(101) face of α-cristobalite (SiO₂) bearing 4.9 silicon–hydrogen bonds per square nanometer, reaction HfCl4 → HfCl3* + Cl* (opening one of the surface's Si-O bonds), 1.63 nm² supercell by r2SCAN+rVV10 -> length of the new Hf-O bond in the product 1.91 Å, length of the new Cl-Si bond in the product 2.03 Å